Calculated properties

Compound  Space group  Case  Method  Remark  Surface energy σ [J/m^2]  observed
Pd$_{2}$Au$_{8}$Ag(001) slab  C2/m  12.3-Å-thick slab  DFT (PBEsol)  -  1.51  -
ordered Ta$_{0.5}$Nb$_{0.5}$W(110) slab  P4/mmm  11.3-Å-thick slab  PET-OMAD-S (machine-learned potential)  -  2.97  -
Ta$_{2}$AuAl(110) slab  P4/mmm  6.0-Å-thick slab  DFT (r2SCAN)  -  2.28  -
Sc$_{4}$PtCu$_{2}$Al(11$\bar{2}$0) slab  R$\bar{3}$m  11.5-Å-thick slab  HISS  doubtful: it includes the strain energy of another functional's geometry  1.42  -
V2MoGe6  C222  (001) surface, 13.2 Å film  HSE12s  doubtful: it includes the strain energy of another functional's geometry  0.57  -
(010)-oriented CrIn₂O₈Te surface  Cmmm  slab thickness = 3.4 Å  DFT (PBEsol)  -  0.78  -
α-Cr(311) slab  -  6.4-Å-thick slab  DFT (PBEsol)  -  4.01  Cr (bcc, Im-3m): mean surface energy 2.2 J/m²
Sc$_{3}$Zn$_{2}$In(110) slab  P4/mmm  11.7-Å-thick slab  PET-OMat-S (machine-learned potential)  -  1.12  -
SrPdAuSi$_{2}$(100) slab  I$\bar{4}$m2  8.7-Å-thick slab  PET-MAD-S 1.6 (machine-learned potential)  -  1.01  -
ScZrSnC(11$\bar{2}$0) slab  P$\bar{6}$m2  5.0-Å-thick slab  DFT (PBEsol)  -  1.97  -
Fe$_{2}$Ir(001) slab  Cmcm  10.1-Å-thick slab  DFT (PBEsol)  not the ground state; doubtful  2.67  -
MnPtGe(11$\bar{2}$0) slab  P$\bar{6}$m2  10.6-Å-thick slab  DFT (r2SCAN)  -  1.27  -
FrTlCl$_{3}$(110) slab  Fm$\bar{3}$m  15.6-Å-thick slab  r2SCAN+D4  -  0.18  -
AlHfNbO$_{6}$(100) slab  P4$_{2}$nm  7.0-Å-thick slab  DFT (PBEsol)  -  1.25  -
Pt4Cu3Al3  P3m1  (11-20) surface, 4.2 Å film  PET-OMat-S (machine-learned potential)  -  1.24  -
ordered Cd$_{0.2}$Zn$_{0.8}$Se$_{0.4}$Te$_{0.6}$(010) slab  Cm  8.5-Å-thick slab  PET-OMAD-S (machine-learned potential)  -  0.31  -
MgInAl(100) slab  P4/nmm  6.2-Å-thick slab  DFT (PBEsol)  -  0.65  -
YPd$_{7}$Si$_{2}$(100) slab  I4/mmm  4.0-Å-thick slab  DFT (r2SCAN)  -  1.60  -
ScNbPt$_{2}$Sn$_{2}$(100) slab  Pmn2$_{1}$  8.8-Å-thick slab  rev-vdW-DF2  doubtful: it includes the strain energy of another functional's geometry  1.78  -
Cs$_{2}$GeF$_{2}$Cl$_{4}$(100) slab  I4/mmm  14.0-Å-thick slab  hybrid DFT (HSE06)  -  0.09  -
Au$_{3}$In$_{2}$Sn(010) slab  P2$_{1}$/m  3.8-Å-thick slab  hybrid DFT (HSE06)  doubtful: it includes the strain energy of another functional's geometry  0.54  -
Ti$_{5}$Ru$_{6}$Sb(001) slab  Immm  6.5-Å-thick slab  DFT (PBEsol)  -  2.99  -
ordered Zr$_{0.8}$Ti$_{0.2}$Zn(110) slab  P4/mmm  6.9-Å-thick slab  DFT (PBEsol)  -  1.89  -
Na$_{2}$ZrSe$_{3}$(010) slab  C2/m  6.0-Å-thick slab  DFT (r2SCAN)  doubtful: it includes the strain energy of another functional's geometry  0.88  -